Relaxed structures from a DFT study of Ge on Ga's site next to interstitial N in GaN (P63mc)

They can include metastable forms and reference structures, such as a clean host or a free molecule. Learned potentials proposed many of the starting structures, and made any amorphous part.

A periodic cell (Ga149GeN151, charge +2, net moment 2 μB), relaxed in DD-r2SCAN (18.4% exact exchange):
301
Lattice="15.8551 0 0 -7.9275 13.7309 0 0 0 15.4707" pbc="T T T"
Ga 3.205 1.811 0.023
Ga 6.359 1.823 0.001
Ga 12.68 1.831 0.014
Ga 4.835 4.581 0.01
Ga 7.931 4.58 0
Ga 11.032 4.587 -0.001
Ga -1.848 4.728 0.036
Ga -0.003 7.326 0.014
Ga 6.347 7.33 0.002
Ga -3.213 7.375 -0.001
Ga 3.194 7.354 0.007
Ga -4.757 10.064 0
Ga 1.586 10.072 0
Ga 4.757 10.069 0
Ga 7.924 10.061 0.002
Ga -6.306 12.745 0.01
Ga -3.156 12.804 0.001
Ga 0.006 12.812 -0.001
Ga 3.168 12.813 0
Ga 6.327 12.779 0.007
Ga 0.054 1.518 0.153
Ga 1.883 4.686 0.153
N 6.349 1.829 1.944
N 9.518 1.83 1.939
N 12.693 1.829 1.949
N -1.576 4.571 1.914
N 7.935 4.578 1.942
N 11.103 4.576 1.939
N -3.168 7.319 1.939
N 0.006 7.316 1.949
N 3.176 7.325 1.947
N 6.344 7.323 1.944
N 9.513 7.323 1.94
N -4.754 10.062 1.942
N -1.583 10.065 1.939
N 1.588 10.067 1.942
N 4.758 10.068 1.942
N 7.928 10.067 1.944
N -3.167 12.81 1.944
N 0.004 12.813 1.942
N 3.174 12.814 1.942
N 6.343 12.81 1.947
N 0.01 1.778 2.025
N 3.177 1.827 1.961
N 1.636 4.594 2.025
N 4.772 4.575 1.951
N -6.333 12.803 1.951
Ga 1.625 0.883 2.634
Ga 4.775 0.905 2.586
Ga 7.934 0.911 2.579
Ga 11.094 0.91 2.579
Ga 14.248 0.89 2.625
Ga 3.218 3.643 2.634
Ga 0.019 3.65 2.568
Ga 6.36 3.657 2.588
Ga 9.513 3.658 2.581
Ga 12.677 3.653 2.589
Ga -1.582 6.418 2.589
Ga 1.596 6.439 2.625
Ga 4.765 6.409 2.587
Ga 7.929 6.408 2.58
Ga 11.094 6.41 2.577
Ga -3.168 9.155 2.581
Ga 0.002 9.16 2.579
Ga 3.175 9.16 2.584
Ga 6.343 9.153 2.582
Ga 9.514 9.152 2.58
Ga -4.744 11.887 2.588
Ga -1.579 11.897 2.579
Ga 1.587 11.899 2.579
Ga 4.753 11.893 2.584
Ga 7.93 11.891 2.587
N 4.763 0.911 4.527
N 7.93 0.913 4.521
N 11.098 0.914 4.52
N 14.265 0.909 4.55
N 0.003 3.66 4.512
N 6.347 3.659 4.528
N 9.514 3.659 4.52
N 12.687 3.661 4.522
N -1.584 6.405 4.522
N 1.589 6.414 4.55
N 4.758 6.407 4.528
N 7.927 6.407 4.521
N 11.097 6.408 4.516
N -3.169 9.154 4.52
N 0.001 9.155 4.52
N 3.173 9.154 4.525
N 6.342 9.154 4.524
N 9.513 9.154 4.521
N -4.752 11.897 4.528
N -1.583 11.898 4.521
N 1.587 11.899 4.522
N 4.757 11.898 4.525
N 7.929 11.899 4.528
N 1.598 0.908 4.558
N 3.184 3.654 4.558
Ga 11.093 4.58 5.149
Ga -3.177 7.326 5.149
Ga 0.003 1.826 5.16
Ga 3.187 1.821 5.18
Ga 6.349 1.828 5.161
Ga 9.512 1.829 5.156
Ga 12.676 1.827 5.16
Ga -1.584 4.576 5.154
Ga 1.591 4.577 5.16
Ga 4.771 4.581 5.171
Ga 7.931 4.578 5.158
Ga -0.001 7.332 5.16
Ga 3.181 7.33 5.169
Ga 6.345 7.325 5.159
Ga 9.51 7.324 5.154
Ga -4.756 10.066 5.158
Ga -1.584 10.071 5.156
Ga 1.587 10.071 5.158
Ga 4.758 10.068 5.161
Ga 7.928 10.066 5.159
Ga -6.338 12.8 5.171
Ga -3.165 12.811 5.161
Ga 0.002 12.814 5.156
Ga 3.17 12.813 5.158
Ga 6.341 12.803 5.169
N -0.001 1.83 7.109
N 3.176 1.828 7.118
N 6.342 1.831 7.104
N 9.511 1.831 7.099
N 12.678 1.827 7.099
N -1.59 4.579 7.103
N 1.585 4.577 7.109
N 4.76 4.58 7.111
N 7.925 4.579 7.1
N 11.089 4.581 7.09
N -3.179 7.329 7.09
N 0 7.33 7.099
N 3.174 7.326 7.109
N 6.34 7.325 7.102
N 9.508 7.326 7.096
N -4.76 10.071 7.1
N -1.586 10.07 7.099
N 1.586 10.07 7.102
N 4.755 10.07 7.104
N 7.925 10.07 7.102
N -6.343 12.811 7.111
N -3.171 12.815 7.104
N 0 12.815 7.1
N 3.17 12.815 7.102
N 6.341 12.811 7.109
Ga 1.591 0.908 7.727
Ga 4.764 0.911 7.741
Ga 7.927 0.913 7.733
Ga 11.091 0.912 7.733
Ga 14.26 0.909 7.721
Ga -0.002 3.663 7.713
Ga 3.18 3.66 7.727
Ga 6.345 3.66 7.736
Ga 9.506 3.661 7.728
Ga 12.664 3.658 7.707
Ga -1.592 6.426 7.707
Ga 1.586 6.418 7.721
Ga 4.76 6.412 7.739
Ga 7.925 6.41 7.731
Ga 11.091 6.412 7.723
Ga -3.174 9.16 7.728
Ga -0.001 9.162 7.733
Ga 3.171 9.158 7.737
Ga 6.341 9.154 7.735
Ga 9.51 9.155 7.731
Ga -4.754 11.898 7.736
Ga -1.584 11.901 7.733
Ga 1.584 11.901 7.733
Ga 4.752 11.898 7.737
Ga 7.925 11.895 7.739
N 1.587 0.915 9.681
N 4.755 0.916 9.686
N 7.925 0.915 9.679
N 11.094 0.915 9.679
N 14.26 0.914 9.676
N -0.012 3.668 9.686
N 3.172 3.66 9.682
N 6.337 3.661 9.682
N 9.502 3.661 9.673
N 12.654 3.656 9.652
N -1.596 6.436 9.652
N 1.582 6.416 9.676
N 4.752 6.41 9.685
N 7.921 6.41 9.676
N 11.09 6.413 9.669
N -3.176 9.164 9.673
N -0.002 9.158 9.679
N 3.168 9.155 9.684
N 6.339 9.156 9.68
N 9.508 9.158 9.676
N -4.759 11.905 9.682
N -1.587 11.902 9.679
N 1.584 11.901 9.678
N 4.754 11.902 9.684
N 7.923 11.903 9.685
Ga -0.005 1.81 10.238
Ga -1.639 4.607 10.188
Ga 1.601 4.591 10.238
Ga 3.176 1.828 10.309
Ga 6.344 1.83 10.312
Ga 9.507 1.831 10.307
Ga 12.672 1.83 10.298
Ga 4.761 4.582 10.309
Ga 7.921 4.581 10.305
Ga 11.075 4.585 10.293
Ga -3.19 7.339 10.293
Ga -0.005 7.334 10.298
Ga 3.173 7.33 10.31
Ga 6.34 7.327 10.311
Ga 9.503 7.329 10.305
Ga -4.764 10.073 10.305
Ga -1.589 10.074 10.307
Ga 1.583 10.074 10.31
Ga 4.755 10.07 10.311
Ga 7.923 10.069 10.311
Ga -6.344 12.809 10.309
Ga -3.17 12.814 10.312
Ga -0.001 12.816 10.31
Ga 3.166 12.815 10.31
Ga 6.337 12.81 10.31
N -1.618 4.595 12.149
N -0.007 1.895 12.244
N 1.526 4.551 12.244
N 11.085 4.587 12.241
N -3.187 7.329 12.241
N 3.166 1.833 12.264
N 6.34 1.832 12.258
N 9.513 1.833 12.254
N 12.686 1.837 12.255
N 4.736 4.578 12.258
N 7.917 4.582 12.25
N -0.005 7.318 12.255
N 3.156 7.308 12.263
N 6.333 7.325 12.258
N 9.502 7.329 12.252
N -4.767 10.075 12.25
N -1.588 10.068 12.254
N 1.583 10.068 12.257
N 4.754 10.071 12.257
N 7.921 10.076 12.258
N -6.354 12.833 12.258
N -3.173 12.816 12.258
N 0 12.815 12.255
N 3.171 12.818 12.257
N 6.347 12.836 12.263
Ge -0.075 3.704 12.562
Ga 1.608 0.911 12.9
Ga 4.767 0.909 12.894
Ga 7.928 0.913 12.889
Ga 11.089 0.912 12.89
Ga 14.248 0.918 12.9
Ga 3.186 3.644 12.9
Ga 6.341 3.66 12.885
Ga 9.496 3.662 12.88
Ga 12.634 3.657 12.868
Ga 1.573 6.424 12.9
Ga 4.756 6.41 12.894
Ga 7.92 6.411 12.888
Ga 11.08 6.418 12.883
Ga -1.606 6.453 12.868
Ga -3.181 9.168 12.88
Ga -0.002 9.164 12.89
Ga 3.168 9.157 12.886
Ga 6.339 9.155 12.89
Ga 9.506 9.158 12.888
Ga -4.756 11.901 12.885
Ga -1.583 11.9 12.889
Ga 1.584 11.901 12.889
Ga 4.752 11.901 12.886
Ga 7.925 11.899 12.894
N -0.399 3.892 14.416
N 1.638 0.847 14.84
N 4.772 0.906 14.838
N 7.937 0.908 14.832
N 11.111 0.916 14.834
N 14.285 0.917 14.847
N 3.256 3.649 14.84
N 6.369 3.651 14.828
N 9.494 3.654 14.823
N 12.612 3.662 14.814
N 1.592 6.393 14.847
N 4.759 6.407 14.841
N 7.923 6.408 14.833
N 11.087 6.414 14.83
N -1.623 6.469 14.814
N 0.005 9.143 14.834
N -3.174 9.173 14.823
N 3.171 9.159 14.83
N 6.339 9.155 14.835
N 9.51 9.157 14.833
N -4.734 11.881 14.828
N -1.575 11.895 14.832
N 1.589 11.898 14.833
N 4.752 11.897 14.83
N 7.929 11.898 14.841
N 0.462 3.394 15.182
Ga 9.514 1.826 15.468
Ga 9.499 7.331 15.469
Ga -1.581 10.07 15.468

A periodic cell (Ga149GeN151, charge +1, net moment 1 μB), relaxed in DD-r2SCAN (18.4% exact exchange):
301
Lattice="15.8551 0 0 -7.9275 13.7309 0 0 0 15.4707" pbc="T T T"
Ga 12.663 1.845 0.006
Ga 1.584 4.543 0.023
Ga -1.596 4.56 0.016
Ga 4.759 4.576 -0.001
Ga 11.088 4.582 0.004
Ga 0.001 7.312 0.006
Ga 1.587 10.063 -0.001
Ga 3.17 12.813 0.001
Ga 6.353 12.811 0.008
N 0.461 1.626 1.494
N 3.294 1.83 1.923
N 6.371 1.838 1.932
N 9.476 1.842 1.935
N 12.553 1.849 1.938
N 4.748 4.581 1.943
N 7.917 4.588 1.941
N 11.078 4.592 1.947
N -3.19 7.338 1.938
N 3.171 7.324 1.941
N 6.337 7.332 1.942
N 9.501 7.334 1.941
N -4.749 10.052 1.933
N -1.581 10.062 1.941
N 1.586 10.065 1.943
N 4.754 10.07 1.939
N 7.922 10.091 1.941
N -6.289 12.759 1.922
N -3.15 12.805 1.937
N 0.005 12.812 1.941
N 3.162 12.814 1.947
N 6.328 12.84 1.95
N -1.632 4.636 1.955
N 1.565 4.57 1.968
N -0.002 7.322 1.951
N -0.477 2.102 2.317
Ga 1.813 0.822 2.558
Ga 4.832 0.902 2.58
Ga 7.924 0.911 2.579
Ga 11.014 0.912 2.587
Ga 3.173 3.654 2.585
Ga 6.339 3.666 2.574
Ga 9.496 3.67 2.578
Ga 12.652 3.678 2.593
Ga 1.595 6.426 2.588
Ga 4.758 6.412 2.579
Ga 7.921 6.416 2.577
Ga 11.083 6.421 2.579
Ga -1.615 6.458 2.589
Ga -3.17 9.156 2.578
Ga 0.003 9.154 2.582
Ga 3.171 9.153 2.578
Ga 6.343 9.161 2.577
Ga 9.507 9.163 2.573
Ga -4.716 11.86 2.576
Ga -1.57 11.888 2.576
Ga 1.581 11.891 2.58
Ga 4.739 11.885 2.582
Ga 7.934 11.924 2.578
Ga 14.005 0.864 2.678
Ga -0.049 3.891 2.749
N 1.578 0.932 4.471
N 4.758 0.915 4.522
N 7.92 0.914 4.523
N 11.076 0.918 4.53
N 3.164 3.669 4.527
N 6.338 3.663 4.518
N 9.504 3.665 4.522
N 12.676 3.67 4.537
N -1.598 6.426 4.533
N 1.588 6.42 4.531
N 4.755 6.413 4.522
N 7.923 6.414 4.521
N 11.092 6.417 4.523
N -3.175 9.163 4.521
N -0.001 9.156 4.525
N 3.17 9.158 4.521
N 6.34 9.161 4.52
N 9.509 9.162 4.517
N -4.757 11.906 4.517
N -1.584 11.899 4.519
N 1.582 11.899 4.523
N 4.749 11.9 4.524
N 7.921 11.915 4.519
N 14.212 0.905 4.588
N -0.008 3.738 4.645
Ga -0.023 1.851 5.122
Ga -6.346 12.824 5.146
Ga 3.173 1.839 5.153
Ga 6.341 1.836 5.16
Ga 9.495 1.837 5.166
Ga 12.64 1.848 5.199
Ga -1.624 4.614 5.214
Ga 1.608 4.608 5.207
Ga 4.759 4.583 5.155
Ga 7.921 4.584 5.156
Ga 11.082 4.588 5.161
Ga -3.184 7.338 5.165
Ga -0.003 7.33 5.166
Ga 3.175 7.333 5.162
Ga 6.34 7.329 5.156
Ga 9.505 7.331 5.156
Ga -4.761 10.074 5.156
Ga -1.586 10.071 5.158
Ga 1.584 10.07 5.16
Ga 4.753 10.069 5.159
Ga 7.925 10.075 5.151
Ga -3.167 12.814 5.154
Ga -0.002 12.815 5.158
Ga 3.162 12.816 5.162
Ga 6.329 12.802 5.184
N -0.004 1.833 7.081
N 3.169 1.833 7.093
N 6.341 1.835 7.1
N 9.506 1.835 7.107
N 12.667 1.84 7.129
N -1.605 4.589 7.141
N 1.595 4.588 7.136
N 4.758 4.581 7.098
N 7.924 4.582 7.1
N 11.089 4.583 7.105
N -3.177 7.329 7.107
N -0.002 7.324 7.109
N 3.171 7.327 7.105
N 6.339 7.327 7.1
N 9.508 7.328 7.1
N -4.76 10.071 7.097
N -1.587 10.069 7.101
N 1.585 10.069 7.103
N 4.754 10.071 7.102
N 7.925 10.072 7.094
N -6.344 12.822 7.087
N -3.169 12.815 7.094
N -0.001 12.816 7.101
N 3.168 12.817 7.105
N 6.337 12.811 7.117
Ga 1.58 0.92 7.721
Ga 4.759 0.914 7.723
Ga 7.923 0.915 7.736
Ga 11.084 0.913 7.745
Ga 14.264 0.919 7.726
Ga -0.004 3.666 7.727
Ga 3.179 3.665 7.737
Ga 6.342 3.665 7.734
Ga 9.505 3.666 7.738
Ga 4.756 6.411 7.736
Ga 7.924 6.412 7.734
Ga 11.092 6.414 7.738
Ga -3.174 9.159 7.736
Ga -0.001 9.157 7.738
Ga 3.17 9.156 7.739
Ga 6.34 9.157 7.734
Ga 9.51 9.156 7.732
Ga -4.755 11.902 7.721
Ga -1.584 11.899 7.732
Ga 1.582 11.899 7.736
Ga 4.749 11.897 7.741
Ga 7.928 11.898 7.728
Ga 12.666 3.671 7.756
Ga -1.591 6.423 7.752
Ga 1.587 6.421 7.75
N 1.59 0.913 9.67
N 4.765 0.911 9.665
N 7.928 0.913 9.679
N 11.093 0.912 9.686
N 14.266 0.915 9.676
N -0.001 3.662 9.678
N 3.177 3.665 9.677
N 6.342 3.663 9.678
N 9.51 3.663 9.682
N 12.676 3.665 9.694
N -1.586 6.413 9.692
N 1.585 6.412 9.691
N 4.756 6.409 9.682
N 7.926 6.409 9.679
N 11.096 6.409 9.683
N -3.17 9.152 9.68
N 0.001 9.152 9.682
N 3.171 9.153 9.684
N 6.341 9.154 9.679
N 9.512 9.154 9.676
N -4.75 11.895 9.663
N -1.582 11.896 9.675
N 1.586 11.897 9.68
N 4.752 11.897 9.683
N 7.926 11.895 9.669
Ga 0 1.829 10.284
Ga 3.187 1.833 10.283
Ga 6.346 1.831 10.306
Ga 9.509 1.832 10.313
Ga 12.676 1.831 10.303
Ga -1.59 4.58 10.306
Ga 1.59 4.578 10.301
Ga 4.761 4.579 10.313
Ga 7.926 4.579 10.313
Ga 11.09 4.581 10.32
Ga -3.174 7.324 10.317
Ga 0.001 7.326 10.322
Ga 3.173 7.324 10.319
Ga 6.342 7.324 10.312
Ga 9.51 7.324 10.312
Ga -4.755 10.065 10.305
Ga -1.584 10.067 10.311
Ga 1.585 10.068 10.315
Ga 4.756 10.066 10.315
Ga 7.927 10.065 10.309
Ga -6.337 12.8 10.28
Ga -3.166 12.812 10.299
Ga 0.001 12.813 10.31
Ga 3.167 12.812 10.315
Ga 6.341 12.808 10.296
N 0.009 1.818 12.242
N 3.199 1.835 12.224
N -6.333 12.786 12.222
N -3.163 12.809 12.244
N 6.343 12.807 12.248
N 6.351 1.831 12.25
N 9.515 1.831 12.258
N 12.68 1.831 12.254
N -1.587 4.572 12.257
N 1.589 4.571 12.253
N 4.758 4.576 12.259
N 7.927 4.577 12.258
N 11.097 4.576 12.264
N -3.169 7.316 12.262
N 0.003 7.316 12.266
N 3.169 7.317 12.266
N 6.341 7.323 12.257
N 9.512 7.322 12.257
N -4.752 10.059 12.251
N -1.581 10.063 12.256
N 1.587 10.065 12.26
N 4.756 10.067 12.262
N 7.928 10.067 12.255
N 0.004 12.811 12.254
N 3.173 12.812 12.259
Ga 1.631 0.888 12.769
Ga 14.257 0.905 12.825
Ga 0.001 3.662 12.834
Ga 4.775 0.907 12.873
Ga 7.932 0.91 12.884
Ga 11.093 0.91 12.885
Ga 3.177 3.658 12.881
Ga 6.344 3.66 12.888
Ga 9.51 3.661 12.892
Ga 12.679 3.662 12.889
Ga -1.584 6.404 12.892
Ga 1.586 6.401 12.896
Ga 4.759 6.406 12.892
Ga 7.927 6.408 12.89
Ga 11.096 6.408 12.892
Ga -3.165 9.148 12.886
Ga 0.003 9.149 12.893
Ga 3.17 9.15 12.892
Ga 6.343 9.151 12.89
Ga 9.515 9.151 12.886
Ga -4.742 11.886 12.872
Ga -1.578 11.893 12.884
Ga 1.586 11.895 12.89
Ga 4.755 11.895 12.889
Ga 7.932 11.894 12.877
N 1.631 0.888 14.708
N 4.772 0.903 14.817
N 7.935 0.907 14.827
N 11.108 0.911 14.829
N 14.309 0.939 14.808
N -0.003 3.57 14.814
N 3.166 3.652 14.834
N 6.34 3.658 14.833
N 9.511 3.661 14.836
N 12.683 3.66 14.84
N -1.575 6.38 14.839
N 1.576 6.37 14.847
N 4.755 6.404 14.837
N 7.925 6.409 14.835
N 11.097 6.407 14.837
N -3.162 9.143 14.83
N 0.005 9.14 14.838
N 3.171 9.146 14.837
N 6.343 9.157 14.835
N 9.514 9.157 14.832
N -4.74 11.891 14.818
N -1.575 11.89 14.83
N 1.592 11.894 14.835
N 4.768 11.912 14.839
N 7.931 11.909 14.83
Ge 0.079 1.745 15.224
Ga 3.213 1.831 15.454
Ga 6.355 1.827 15.461
Ga 9.511 1.83 15.464
Ga 7.924 4.579 15.468
Ga -3.169 7.314 15.466
Ga 3.167 7.312 15.468
Ga 6.341 7.324 15.469
Ga 9.51 7.325 15.468
Ga -4.747 10.057 15.461
Ga -1.579 10.06 15.467
Ga 4.757 10.068 15.466
Ga 7.929 10.068 15.468
Ga -6.321 12.782 15.45
Ga -3.154 12.805 15.462
Ga 0.006 12.81 15.467

A periodic cell (Ga149GeN151), relaxed in DD-r2SCAN (18.4% exact exchange):
301
Lattice="15.8551 0 0 -7.9275 13.7309 0 0 0 15.4707" pbc="T T T"
Ga 12.679 1.846 0.011
Ga 1.58 4.547 0.02
Ga -1.601 4.573 0.011
Ga 4.752 4.573 0
Ga 7.923 4.578 -0.001
Ga 11.091 4.581 0.005
Ga 0.001 7.315 0.003
Ga 6.339 7.325 0
Ga 9.509 7.326 -0.001
Ga 1.59 10.066 0
Ga 7.928 10.074 0
Ga 3.178 12.818 0.003
Ga 6.364 12.835 0.02
N 0.482 1.552 1.501
N 3.303 1.822 1.923
N 6.377 1.834 1.933
N 9.485 1.84 1.936
N 12.574 1.842 1.938
N 4.742 4.577 1.943
N 7.916 4.584 1.942
N 11.08 4.588 1.947
N -1.65 4.666 1.938
N -3.193 7.342 1.936
N -0.001 7.327 1.948
N 3.169 7.323 1.941
N 6.334 7.327 1.943
N 9.5 7.329 1.942
N -4.742 10.037 1.933
N -1.577 10.061 1.942
N 1.589 10.067 1.944
N 4.755 10.071 1.941
N 7.921 10.081 1.943
N -6.269 12.706 1.923
N -3.143 12.799 1.938
N 0.011 12.812 1.942
N 3.167 12.814 1.948
N 1.559 4.571 1.958
N 6.333 12.841 1.958
Ga 1.796 0.794 2.536
N -0.383 2.051 2.51
Ga 4.831 0.899 2.581
Ga 7.932 0.911 2.579
Ga 11.037 0.915 2.587
Ga 3.157 3.641 2.577
Ga 6.334 3.662 2.572
Ga 9.499 3.667 2.577
Ga 12.669 3.67 2.584
Ga 1.588 6.414 2.584
Ga 4.752 6.406 2.577
Ga 7.919 6.412 2.576
Ga 11.087 6.416 2.577
Ga -1.616 6.461 2.587
Ga -3.166 9.152 2.579
Ga 0.007 9.154 2.581
Ga 3.173 9.152 2.577
Ga 6.341 9.158 2.577
Ga 9.509 9.16 2.572
Ga -4.705 11.843 2.581
Ga -1.565 11.888 2.576
Ga 1.589 11.893 2.581
Ga 4.752 11.894 2.584
Ga 7.938 11.922 2.577
Ga 14.069 0.891 2.7
Ga -0.079 3.847 2.7
N 1.614 0.899 4.465
N 4.768 0.91 4.523
N 7.919 0.913 4.523
N 11.065 0.916 4.531
N 3.16 3.664 4.522
N 6.336 3.662 4.518
N 9.501 3.664 4.523
N 12.673 3.668 4.533
N -1.604 6.436 4.531
N 1.589 6.425 4.527
N 4.753 6.409 4.521
N 7.921 6.411 4.521
N 11.09 6.416 4.523
N -3.173 9.162 4.523
N 0.001 9.157 4.525
N 3.169 9.155 4.521
N 6.339 9.156 4.521
N 9.51 9.158 4.517
N -4.747 11.892 4.523
N -1.58 11.897 4.52
N 1.583 11.898 4.525
N 4.743 11.888 4.527
N 7.92 11.908 4.522
N 14.162 0.874 4.632
N -0.019 3.775 4.632
Ga -0.03 1.847 4.959
Ga 3.171 1.829 5.143
Ga 4.751 4.577 5.15
Ga 7.925 10.074 5.15
Ga -6.341 12.816 5.143
Ga 6.341 1.833 5.159
Ga 9.493 1.835 5.165
Ga 12.631 1.844 5.206
Ga -1.624 4.616 5.206
Ga 1.596 4.605 5.192
Ga 7.918 4.581 5.154
Ga 11.084 4.585 5.156
Ga -3.185 7.338 5.165
Ga -0.004 7.327 5.161
Ga 3.172 7.33 5.16
Ga 6.337 7.325 5.156
Ga 9.504 7.329 5.154
Ga -4.759 10.068 5.159
Ga -1.585 10.069 5.158
Ga 1.585 10.069 5.159
Ga 4.751 10.065 5.16
Ga -3.165 12.812 5.153
Ga 0 12.815 5.158
Ga 3.165 12.816 5.161
Ga 6.323 12.792 5.192
N -0.004 1.832 7.021
N 3.172 1.832 7.088
N 6.341 1.834 7.101
N 9.503 1.834 7.108
N 12.658 1.845 7.138
N -1.611 4.592 7.138
N 1.596 4.589 7.127
N 4.757 4.58 7.095
N 7.922 4.581 7.1
N 11.085 4.585 7.103
N -3.179 7.329 7.108
N -0.003 7.325 7.107
N 3.17 7.327 7.105
N 6.338 7.325 7.101
N 9.507 7.326 7.1
N -4.76 10.068 7.101
N -1.586 10.069 7.102
N 1.585 10.069 7.104
N 4.753 10.068 7.105
N 7.925 10.067 7.095
N -6.343 12.814 7.088
N -3.167 12.813 7.095
N 0 12.816 7.102
N 3.168 12.816 7.107
N 6.336 12.8 7.127
Ga 1.565 0.927 7.69
Ga 4.755 0.914 7.72
Ga 7.922 0.915 7.737
Ga 11.085 0.914 7.748
Ga 14.278 0.926 7.691
Ga -0.006 3.649 7.691
Ga 3.175 3.662 7.728
Ga 6.339 3.664 7.732
Ga 9.505 3.665 7.736
Ga -1.591 6.42 7.748
Ga 1.585 6.415 7.744
Ga 4.754 6.408 7.734
Ga 7.923 6.41 7.733
Ga 11.091 6.413 7.736
Ga -3.174 9.158 7.737
Ga 0 9.155 7.736
Ga 3.17 9.154 7.74
Ga 6.34 9.155 7.734
Ga 9.509 9.155 7.732
Ga -4.756 11.902 7.72
Ga -1.584 11.899 7.732
Ga 1.584 11.899 7.736
Ga 4.749 11.897 7.744
Ga 7.929 11.896 7.728
Ga 12.665 3.672 7.754
N 1.587 0.914 9.651
N 4.764 0.911 9.663
N 7.928 0.914 9.68
N 11.091 0.912 9.689
N 14.268 0.917 9.656
N -0.003 3.662 9.656
N 3.176 3.665 9.67
N 6.341 3.663 9.677
N 9.509 3.663 9.682
N 12.674 3.667 9.693
N -1.586 6.416 9.689
N 1.585 6.413 9.686
N 4.755 6.408 9.68
N 7.925 6.409 9.679
N 11.095 6.41 9.682
N -3.17 9.154 9.68
N 0.002 9.154 9.681
N 3.172 9.153 9.685
N 6.341 9.154 9.68
N 9.511 9.154 9.677
N -4.749 11.895 9.663
N -1.581 11.897 9.676
N 1.586 11.898 9.681
N 4.752 11.897 9.686
N 7.927 11.894 9.67
Ga -0.001 1.831 10.27
Ga 3.18 1.832 10.275
Ga 6.343 1.831 10.306
Ga 9.51 1.833 10.315
Ga 12.682 1.83 10.295
Ga -1.587 4.578 10.295
Ga 1.584 4.575 10.29
Ga 4.757 4.578 10.311
Ga 7.924 4.579 10.313
Ga 11.091 4.581 10.319
Ga -3.175 7.325 10.315
Ga 0.001 7.326 10.318
Ga 3.171 7.323 10.318
Ga 6.34 7.324 10.312
Ga 9.51 7.325 10.313
Ga -4.756 10.068 10.306
Ga -1.584 10.068 10.311
Ga 1.586 10.069 10.315
Ga 4.756 10.069 10.318
Ga 7.927 10.068 10.311
Ga -6.338 12.807 10.275
Ga -3.167 12.813 10.299
Ga 0.001 12.814 10.311
Ga 3.169 12.813 10.318
Ga 6.343 12.817 10.29
N 0.01 1.825 12.225
N 3.197 1.835 12.217
N 12.683 1.833 12.246
N -1.588 4.576 12.246
N 1.587 4.573 12.244
N -6.333 12.791 12.217
N -3.163 12.811 12.243
N 6.346 12.815 12.244
N 6.35 1.831 12.25
N 9.516 1.833 12.259
N 4.756 4.576 12.257
N 7.926 4.578 12.258
N 11.095 4.578 12.262
N -3.171 7.319 12.259
N 0.003 7.32 12.261
N 3.17 7.32 12.264
N 6.34 7.324 12.258
N 9.511 7.324 12.258
N -4.753 10.062 12.25
N -1.581 10.065 12.255
N 1.588 10.067 12.26
N 4.758 10.071 12.264
N 7.927 10.069 12.257
N 0.006 12.813 12.255
N 3.175 12.814 12.261
Ga 1.622 0.894 12.777
Ga 14.267 0.916 12.835
Ga -0.002 3.663 12.835
Ga 4.769 0.91 12.873
Ga 7.932 0.912 12.886
Ga 11.1 0.915 12.886
Ga 3.172 3.657 12.878
Ga 6.342 3.66 12.888
Ga 9.51 3.663 12.893
Ga 12.681 3.663 12.884
Ga -1.584 6.407 12.886
Ga 1.586 6.401 12.892
Ga 4.757 6.406 12.892
Ga 7.926 6.408 12.891
Ga 11.096 6.409 12.893
Ga -3.166 9.151 12.886
Ga 0.004 9.151 12.893
Ga 3.173 9.153 12.894
Ga 6.344 9.154 12.892
Ga 9.514 9.154 12.888
Ga -4.745 11.892 12.873
Ga -1.579 11.896 12.886
Ga 1.59 11.898 12.893
Ga 4.763 11.903 12.892
Ga 7.932 11.901 12.878
N 1.628 0.891 14.702
N 4.771 0.904 14.816
N 7.937 0.91 14.828
N 11.114 0.916 14.829
N 14.32 0.956 14.804
N -0.01 3.597 14.804
N 3.163 3.652 14.829
N 6.338 3.659 14.833
N 9.51 3.662 14.836
N 12.681 3.663 14.833
N -1.578 6.394 14.829
N 1.578 6.379 14.841
N 4.754 6.404 14.836
N 7.924 6.409 14.835
N 11.096 6.409 14.836
N -3.162 9.148 14.828
N 0.007 9.145 14.836
N 3.175 9.151 14.838
N 6.344 9.157 14.836
N 9.513 9.158 14.833
N -4.74 11.893 14.816
N -1.573 11.892 14.83
N 1.596 11.897 14.836
N 4.778 11.921 14.841
N 7.931 11.912 14.829
Ge 0.09 1.778 15.285
Ga 3.199 1.827 15.46
Ga 6.353 1.826 15.462
Ga 9.517 1.831 15.466
Ga -3.169 7.319 15.466
Ga 3.167 7.315 15.469
Ga -4.747 10.062 15.462
Ga -1.578 10.063 15.468
Ga 4.762 10.076 15.469
Ga -6.325 12.793 15.46
Ga -3.157 12.807 15.463
Ga 0.009 12.812 15.468
